Simulation summary

VHfTaC3 (Imm2, no. 44); r2SCAN; ΔH_f: -0.76 eV per atom
Rh2IrSb (I4/mmm), on the lattice of Rh2CoSb; PBEsol+SOC; electronic density of states near the Fermi level (within about 0.2 eV): 1.249 states/eV per atom
CaIrRuSn2 (I-4m2, no. 119); HSE06; electronic density of states near the Fermi level (within about 0.2 eV): 0.393 states/eV per atom; Voigt–Reuss–Hill shear modulus: 37.43 GPa; Hill Young's modulus E_H: 100.1 GPa; single-crystal elastic constant C11: 168.8 GPa; single-crystal elastic constant C12: 61.47 GPa; single-crystal elastic constant C13: 74.30 GPa
Al4S4TeSe (Imm2, no. 44); PBEsol (remark: without LO-TO splitting); highest phonon wavenumber at q = 0 (without LO–TO splitting): 488 cm⁻¹
CeSeH (P63/mmc, no. 194); MGGAC; net magnetic moment μ: 0.33 μB/atom
InGaSe2 (P3m1, no. 156), +4.5% [11-20]/[0001] shear strain; rVV10; lowest q = 0 optical phonon frequency ν_opt (minus sign if imaginary): 14.88 cm⁻¹
Ga2AlN2P (Imm2); PET-MAD-S 1.6 (machine-learned potential); Voigt–Reuss–Hill shear modulus: 81.22 GPa; Hill Young's modulus E_H: 204.4 GPa; ν_VRH: 0.259; empirically predicted hardness H_V: 12.26 GPa; longitudinal wave velocity of the polycrystalline aggregate: 7.394 km s⁻¹; isotropic aggregate V_S: 4.220 km s⁻¹
LiRuAs2O6 (R3); PBEsol (remark: not the ground state; doubtful: the gap is so narrow that the bands may be inverted); m_e*: 1.79 m_e